DFT results

Crystal & Space group & Case & Functional & Remark & Result & measured \\
\hline
CaAu2Ge2 & I4/mmm & neutral Ca-on-Au antisite, 25-atom cell, from the pure elements & r²SCAN+SOC & doubtful: it includes the strain energy of another functional's geometry & formation energy -0.48 eV & - \\
BaSr2Te3 & C2/c & - & r²SCAN+D3(BJ)+SOC & doubtful & mean electron effective mass 0.37 electron masses & - \\
AlMnPt$_2$ & P4/mmm, tetragonal & - & r2SCAN & not the ground state & bulk modulus 189 GPa & - \\
Pb$_8$S$_3$Se$_3$Te$_2$ & Pm, monoclinic & Al at the Pb position (site 1 of 8), site fraction 1/16 & r2SCAN & - & substitution energy 0.48 eV & - \\
Fe2ZnAl & I-4m2 & (100) surface, 7.2 Å film & r2SCAN & - & density of states within about 0.2 eV of the Fermi level 0.630 states/eV per atom; spin polarisation near the Fermi level -43.54 %; largest spin moment on one atom 2.972 μB & - \\
As$_2$P$_3$SSc$_6$ & P$\bar{1}$, triclinic & - & HSE06 & - & density of states within about 0.4 eV of the Fermi level 0.160 states/eV per atom & - \\
CdMgO$_6$Zn$_4$ & P3, trigonal & neutral O vacancy defect (next to 1 Cd, 1 Mg and 2 Zn), 36-atom supercell & r²SCAN+D4 & - & theoretical widest gap near the Fermi level 1.879 eV; theoretical gap between filled and empty levels 1.879 eV & - \\
Co$_5$Ni$_6$Pd & Cmmm, orthorhombic & neutral Co vacancy defect (site 2 of 3), 36-atom host supercell, chemical potentials taken from the elemental phases & r²SCAN+rVV10 & doubtful: it includes the strain energy of another functional's geometry & formation energy 1.88 eV & - \\
IrO$_6$Sr$_4$ & R$\bar{3}$c, rhombohedral & Sn at the Ir position, site fraction 1/4 & CAM-B3LYP & - & net spin moment of the cell 3 μB & - \\
HgMgS$_2$(100) slab & Pna2$_1$, orthorhombic & 10.6 Å thin film & vdW-DF2 & - & ionization potential 6.20 eV & - \\
Bi1 In3 S1 Se1 Te4 & Cm & - & r2SCAN & doubtful: it includes the strain energy of another functional's geometry & formation energy -0.40 eV per atom & - \\
C$_4$MoTi$_7$ & R3m, rhombohedral & neutral Ti vacancy defect (site 2 of 3), 24-atom supercell & PBEsol & - & density of states within about 0.4 eV of the Fermi level 0.587 states/eV per atom & - \\
GePdY$_2$(100) slab & P2$_1$/m, monoclinic & 10.8 Å thin film & r2SCAN & - & work function 3.04 eV & - \\
Ba2Sr6Au & Fm-3m & - & PET-OMat-S (machine-learned potential) & - & lowest optical phonon at the zone centre (negative if imaginary) 33.59 cm⁻¹ & - \\
Au$_2$CuSc$_3$Zn$_3$(10$\bar{1}$0) slab & P$\bar{6}$2m, hexagonal & 18.2 Å thin film & LDA & doubtful: it includes the strain energy of another functional's geometry & surface energy 1.75 J/m² & - \\
Ta2VO6 & P42/mnm & Mo substituting for V, 1 in 4 & PBEsol+DMFT & not the ground state & largest lasting moment of a d shell in the paramagnet 2.895 μB; largest instantaneous moment of a d shell 2.997 μB & - \\
AgGaTe$_2$ & R3m, rhombohedral & - & rMS-RPBEl & doubtful: it includes the strain energy of another functional's geometry & formation energy -0.19 eV per atom & AgGaTe2 (I-42d): formation enthalpy = -140.2 kJ/mol \\
Te$_4$Zr$_5$ & I4/m, tetragonal & In at the Zr position (12-fold site), site fraction 1/15 & MACE-MPA-0 (machine-learned potential) & - & substitution energy 1.08 eV & - \\
Cs$_2$F$_6$KNi & Fm$\bar{3}$m, cubic & Ba at the Cs position, site fraction 1/8 & LDA+U & - & density of states within about 0.4 eV of the Fermi level 0.275 states/eV per atom; spin polarisation near the Fermi level 98.29 %; net spin moment of the cell 4.999 μB; largest spin moment on one atom 1.369 μB & - \\
HfTa3N6 & P21/m & neutral N vacancy (site 5 of 6), 40-atom cell, from the pure elements & PET-OMat-S (machine-learned potential) & - & formation energy 2.59 eV & - \\
Br$_6$Ga$_2$Ra & R3, rhombohedral & 2D slab, 2-layer stack & HSE06+D3(BJ) & doubtful & electron affinity 3.02 eV & - \\
NV$_2$Zn & P6$_3$/mmc, hexagonal & - & PBEsol & - & volume 11.3 Å³ per atom & - \\
Cu$_2$GaInS$_4$ & I$\bar{4}$2m, tetragonal & Pb at the Cu position, site fraction 1/8 & r2SCAN & - & substitution energy 2.24 eV & - \\
AgAu$_2$(100) slab & Cmcm, orthorhombic & 4.1 Å thin film & WC & - & theoretical band gap 0.00 eV & - \\